## MgAl2O4 spinel [Fd-3m], Au on Mg's site
r2SCAN with HSE06 band edges results
remark: this method missed its lab check
maximum stable charge state: 2 e
minimum stable charge state: -1 e

## alpha-Ga2O3 [R-3c], interstitial Ag
r2SCAN with HSE06 band edges results
remark: a lower state may be missing; a charge may not be stable; the carriers may be the host's own; the guest may have taken a host atom's site
maximum stable charge state: 5 e